Within ωB97M-V//ωB97X-D3(BJ), the gas-phase dissociative electron attachment e⁻ + FeH(CO) → FeH⁻ + CO (remark: not checked against measurements) is found to have a thermochemical onset at 0 K of 0.43 eV.
Within PBE0-D3(BJ)//ωB97X-D3(BJ), gaseous MgMe(NH2) (name: amido(methyl)magnesium) (remark: not checked against measurements; the ion is at best metastable) is found to have an AEA of 0.21 eV and a vertical detachment energy of the anion of 0.65 eV.
Mn at the Σ11 (113)[11̄0] STGB in fcc Rh (sitting substitutionally on Rh positions, solute excess counted as 8.35 solute atoms per nm²) was studied in r2SCAN + Landauer transport (remark: this method missed its lab check on pure metals' clean boundaries; what a magnetic solute adds depends strongly on the functional; may not be converged), where its specific resistance, ↑ spin channel only equals 0.675 fΩ m² and its AR_↓ equals 1.58 fΩ m².
[B(C₃H₂O₄)(OH)₂]⁻(aq) (tetrahedral, singlet, ligand bound by 2 carboxyl O; ligand, in any protonation state: malonate) was studied in ωB97M-V/SMD//B3LYP-D4 with no outer waters, where its smallest Wiberg bond index for carboxy O atoms bound to B equals 0.63, its largest boron–carboxyl oxygen Wiberg bond order equals 0.65, its lowest B–OH Wiberg bond index equals 0.85 and its highest Wiberg bond index (WBI) between B and a hydroxide ligand equals 0.86.
Within DFT (PBEsol), the band of the antisymmetric Hf-O stretch of O bonded to two Hf (mixed with the antisymmetric Hf-O stretch of O bonded to three Hf; one mode per cell) at the reacting site after the step O-H* + O-HfCl3* → (O)2HfCl2* + HCl (earlier: HfCl4 binds at O-H and loses Cl as HCl) on (1̄11) facet of monoclinic HfO₂ hydroxylated to 2.3 terminal and 2.3 bridging OH sites per nm² (1.3 nm² surface cell) (remark: not checked against measurements; the product may have lower forms) is found to have an out-of-plane IR intensity per cell of 160 km/mol.
Within RPBE//rev-vdW-DF2, adsorbed TiCl₂ on N/Ti-terminated TiN(100) (remark: the same calculation in rev-vdW-DF2 missed its lab check) is found to have a formation energy (reference species: Ti(s), HCl(g), H₂(g)) of -2.83 eV.
Within RPBE//rev-vdW-DF2, the reaction cyclo[C(CH2CH3)CH2CH2CHCH]* → EtCpH* + H* on Si-terminated IrSi(011) (axes b < a < c) (EtCpH: 1-ethylcyclopentadiene) (remark: not checked against measurements) is found to have a ΔE_rxn (species adsorbed separately) of 0.18 eV.
Within HSE06 hybrid DFT, substitutional cobalt on the boron site (CoB) in h-BN (P6₃/mmc, no. 194) is found to have a nearest-neighbour Co–N distance, charge state -2 of 1.89 Å and a Co dopant offset from the lattice site at q = -2 of 1.28 Å.
the gas-phase reaction WPhF5 → WF5 + Ph was studied in ωB97M-V//PBE0-D3(BJ) (remark: not checked against measurements), where its reaction enthalpy for bond cleavage at 298 K equals 227.7 kJ/mol, its free energy change ΔG for the reaction at 298 K, 1 bar equals 171 kJ/mol, its free energy change ΔG for the reaction at 500 K, 1 bar equals 131 kJ/mol and its free energy change ΔG for the reaction at 700 K, 1 bar equals 92 kJ/mol.
The reaction Al-O + H2O → Al-OH + H-O of one molecule with one Al-O bond in amorphous Al3O3N (at one 1.74 Å bond picked for a low transition state, with the attacked Al bonded to 3 O and 1 N, and the leaving O to 3 Al at angles of 117° and 126° to the bond, in the product) was studied in r2SCAN+rVV10 (remark: a learned potential made the glass; other bonds change too; the attacked bond doesn't fully break), where its Bader charge on the attacked Al atom equals 2.49 e, its Bader charge of the leaving oxygen equals -1.56 e, its AIM charge on the oxygen atom from the reactant molecule equals -1.50 e and its QTAIM charge of the transferred H atom equals 0.66 e.
thermal ALD of Ru on Ru(10-15) from Ru(acac)3, then H2 (doses: 10 Pa for 2 s then 100 Pa for 10 s, with 5 s purges, acac: acetylacetonate) was studied in a mean-field microkinetic model on r2SCAN+rVV10//rev-vdW-DF2 (worse than guessing on published processes) (remark: this model missed its lab check; every site acts as a step edge in the model; the precursor already loosens a ligand as it lands; the model has no sink for the precursor's carbon, so any that stays limits growth; self-limited growth, with solid C favoured), where its net Ru loading per cycle at T = 300 °C equals 0.18 atoms/nm² and its net Ru loading per cycle at T = 400 °C equals 0.16 atoms/nm².
An In atom (bonded to 6 O at 2.12 to 2.24 Å; 5.9 Å into the bixbyite In2O3 from the interface) in a stack of non-crystalline Al₂O₃ on (001)-oriented In₂O₃ in the bixbyite structure was studied in r2SCAN ΔSCF on HSE06 geometries (remark: atoms' shifts narrowly missed their lab check; one small model of the interface), where its core-level In 3d binding-energy shift (relative to the mean line inside the bixbyite In2O3) equals 0.04 eV.
Randomly distributed Cl_C substitutional defects in WC (P6̄m2, no. 187) (C-site fraction 12%, overall site fraction 5.9/100) was studied in DFT (PBEsol), where its typical nearest-neighbor distance d(Cl–Cl) equals 3.00 Å, its typical separation of Cl from its nearest C neighbour equals 2.86 Å, its typical separation of Cl from its nearest W neighbour equals 2.30 Å, its typical nearest-neighbor distance d(C–C) equals 2.85 Å, its typical separation of C from its nearest W neighbour equals 2.16 Å and its typical nearest-neighbor distance d(W–W) equals 2.81 Å.
An O atom (bonded to 1 In and 2 Zn; 1.84 Å from the defect) at interstitial H (charge +1; as a hydroxyl; nearest metals Zn at 2.5 Å, Ga at 2.6 Å, Zn at 2.6 Å, In at 2.6 Å and In at 2.8 Å) in low-density amorphous InGaZnO₄ (4.75 g/cm³) was studied in LAK on r2SCAN geometries (remark: such values missed their lab check; a learned potential made the glass), where its ¹⁷O quadrupole coupling constant (C_Q) equals 3.07 MHz.
Within PBEsol ΔSCF on r2SCAN geometries, the magnesium–hydrogen complex (Mg_Si–Hᵢ) in β-Si₃N₄ (charge -1, atom: N with 2 Si at 1.65 Å and 1 Mg at 1.91 Å, 1.9 Å from the defect) (remark: such values missed their lab check) is found to have a N 1s core-level shift relative to the same site in the perfect crystal of -2.09 eV and a N 1s core-level binding energy shift relative to the average over N sites in the perfect crystal of -1.99 eV.
Within r2SCAN+rVV10, lanthanum- and aluminum-doped Pca2_1 HfO₂ with the two dopants on 6.25% and 6.25% of the cation sites respectively and 3.12% of the O sites vacant for charge compensation (zero external stress, random alloy modelled by one Hf₂₈La₂Al₂O₆₂ SQS) (remark: the polar phase is strongly distorted) is found to have a mean Born charge of lanthanum of 4.22 e, a mean Born charge of hafnium of 5.12 e, a mean Born charge of aluminum of 3.34 e and a mean Born charge of oxygen of -2.56 e.